Computed values

| Formula | Symmetry | Case | Functional | Remark | Result |
|---|---|---|---|---|---|
| SeTe3W2 | - | nanosheet | DFT-LDA | doubtful | work function 4.7 eV |
| Al4In2P3Sb3 | #156 | - | HSE06 hybrid DFT | - | formation energy -0.3 eV/atom |
| intermetallic Zr3Co2Ga4 | #174 | Co_Ga^{0} center (9-fold site), 27-atom cell | r2SCAN meta-GGA | - | mean outward shift of the defect site's first shell of neighbours -0.088 Å; largest shift of a host atom 0.127 Å |
| intermetallic Ru2CuAl3 | - | (010)-oriented film, about 12 Å thick ({110} on the underlying cubic axes), with Ir for the outermost Ru | r2SCAN meta-GGA | - | density of states within about 0.2 eV of the Fermi level 0.337 states/eV per atom |
| Ti4VMo | Amm2 | - | PET-OMat-S (machine-learned potential) | doubtful: the cell is unstable against strain in DFT | shear modulus (Hill average) 21.03 GPa; Young's modulus (Hill average) 59.54 GPa; Poisson's ratio (Hill average) 0.415; longitudinal speed of sound in a polycrystal 5.020 km/s; transverse speed of sound in a polycrystal 1.909 km/s; elastic Debye temperature 254.7 K |
| GaHPRb | #156 | (11-20)-oriented surface, 3.9 Å film | DFT (PBEsol) | - | ionization potential 3.5 eV |
| intermetallic Rh2Cu | #164 | Co_Cu center, 1 in 9 | r2SCAN meta-GGA | - | lattice constant a 2.665 Å; lattice constant c 6.413 Å; mean distance from the doped site to its 12 nearest neighbours 2.637 Å; change in volume per atom 0.051 % |
| intermetallic Li2RhGa | #216 | V_Li^{0} center (next to 4 Ga and 4 Li), 32-atom cell, from the pure elements | DFT-LDA | - | formation energy 1.2 eV |
| potassium aluminum sulfide (KAlS2) | #5 | Pb_Al center (site 2 of 2), 1 in 8 | HLE16 | - | net spin moment of the cell 1.008 μB; largest spin moment on one atom 0.247 μB |
| intermetallic Sr2PdAg | #225 | (110)-oriented surface, 7.9 Å film | HISS | - | density of states within about 0.2 eV of the Fermi level 0.339 states/eV per atom |
| scandium niobium oxide (Sc3NbO) | #166 | Sn_Nb center, 1 in 7 | r2SCAN meta-GGA | - | substitution energy -3.4 eV |
| intermetallic Mg5Zn4 | #139 | (100)-oriented surface, 4.4 Å film | HSE06 hybrid DFT | - | theoretical band gap 0.0 eV |
| Ta2NbMo2S10 | P1 | N substituting for S (site 5 of 10), 1 in 20 | rev-vdW-DF2 | doubtful: it includes the strain energy of another functional's geometry | substitution energy 1.4 eV |
| barium magnesium bismuth oxide (Ba2MgBiO6) | #225 | Cd_Mg center, 1 in 4 | optB88-vdW | - | density of states within about 0.4 eV of the Fermi level 0.774 states/eV per atom |
| cadmium mercury zinc telluride (CdHgZnTe3) | #156 | - | DFT (PBEsol) | - | volume 32 Å³/atom |
| SiTe | C2 | sheet, 3 layers | HSE06+D3 | - | theoretical smallest direct gap 1.134 eV |
| S2SnTe2Zr | #164 | - | rev-vdW-DF2 | - | density of states within about 0.4 eV of the Fermi level 0.536 states/eV per atom |
| ScAgCuIn | F-43m | - | HSE12 | - | density of states within about 0.2 eV of the Fermi level 0.267 states/eV per atom; mean Fermi velocity 7.732 10⁵ m/s |
| barium copper oxide (BaCu2O3) | #10 | - | HSE03 | - | theoretical band gap 0.0 eV |
| intermetallic MgHfNiCu | #216 | - | DFT-LDA | - | theoretical band gap 0.0 eV |
| In2MgPo4 | #121 | (101)-oriented surface, 11.4 Å film | HSE06 hybrid DFT | - | theoretical smallest direct gap 1.180 eV |
| strontium manganese nickel arsenide (SrMnNiAs2) | #119 | (100)-oriented surface, 8.0 Å film | DFT-LDA | - | work function 4.1 eV |
| intermetallic Sc4RhPd3 | #123 | (110)-oriented surface, 4.5 Å film | r2SCAN meta-GGA | - | surface energy 1.3 J/m2 |
| K2NiF4-type Ca2O4Si | - | Pb_Si center, 1 in 5 | HSE06 hybrid DFT | - | theoretical widest gap near the Fermi level 4.984 eV; theoretical gap between filled and empty levels 4.984 eV |
| NiCu3 | C2/m | neutral Cu vacancy (site 2 of 3), 32-atom cell | r2SCAN+rVV10 | doubtful: the average over energy may be far from the value at the Fermi level itself, and can even change the other way | density of states within about 0.4 eV of the Fermi level 0.541 states/eV per atom |
| intermetallic Ru2NiAg | #65 | In_Ru center, 1 in 18 | DFT (PBEsol) | - | density of states within about 0.4 eV of the Fermi level 1.355 states/eV per atom |
| AgAu2Bi2FrK2 | #12 | - | GAM | - | volume 38 Å³/atom |
| intermetallic TaFe4Zn | #216 | - | HSE06 hybrid DFT | - | density of states within about 0.4 eV of the Fermi level 0.535 states/eV per atom; spin polarisation near the Fermi level -27.81 %; largest spin moment on one atom 2.996 μB |
| Hf3ZrSb2As2 | P3m1 | neutral Sb vacancy (next to 6 Hf), 32-atom cell, from the pure elements | r2SCAN meta-GGA | - | formation energy 3.9 eV |
| gold indium germanide (Au5InGe) | #123 | Sn_In center, 1 in 4 | r2SCAN meta-GGA | - | substitution energy 0.6 eV |
| intermetallic HfPdZn4 | #191 | B_i^{0} center, 36-atom cell, from the pure elements | PET-OMat-S (machine-learned potential) | - | formation energy 1.2 eV |
| intermetallic TiCoSn | #62 | (100)-oriented surface, 12.4 Å film | HSE06 hybrid DFT | - | theoretical band gap 0.0 eV |